DFT results

dititanium nitride (space group P42/mnm), Br bound to the Ti vacancy, Br next to 4 N and 5 Ti
functional: DFT-r2SCAN
remark: not checked against measurements
ZPE-uncorrected E_bind(Br_i–vacancy) with attraction taken as positive: 3.53 eV
E_bind(Br_i–vacancy) incl. ZPE (attraction positive): 3.53 eV

CoSi (space group P213), Br trapped at a vacancy of Co, Br next to 7 Si and 6 Co
functional: r2SCAN+rVV10 on rescaled r2SCAN geometries
remark: not checked against measurements; the small cell strains the interstitial, raising its energy
ZPE-uncorrected E_bind(Br_i–vacancy) with attraction taken as positive: 4.25 eV
trapping energy of interstitial bromine at the vacancy (positive if trapping is favourable, including r2SCAN zero-point energy): 4.27 eV

IrAl (space group Pm-3m), Br trapped at a vacancy of Al, Br next to 8 Ir and 6 Al
functional: DFT-r2SCAN
remark: not checked against measurements; the real crystal is probably full of vacancies, unlike this ideal one; the small cell strains the interstitial, raising its energy
ZPE-uncorrected E_bind(Br_i–vacancy) with attraction taken as positive: 5.40 eV
E_bind(Br_i–vacancy) incl. ZPE (attraction positive): 5.43 eV

WC (space group P-6m2), Br trapped at a vacancy of W, Br next to 6 C and 2 W
functional: DFT-r2SCAN
remark: not checked against measurements; the small cell strains the interstitial, raising its energy
ZPE-uncorrected E_bind(Br_i–vacancy) with attraction taken as positive: 7.73 eV
E_bind(Br_i–vacancy) incl. ZPE (attraction positive): 7.77 eV